At the r2SCAN level, cubic Mn3Ga (Fm-3m) (under an applied pressure of 3 GPa) (remark: doubtful: the cell isn't fully relaxed) shows a volume of 12.3 Å³/atom.
According to SevenNet-0+D3(BJ) (machine-learned potential), Ca3PClBr2 (P4/mmm) has a volume of 27.6 Å³/atom.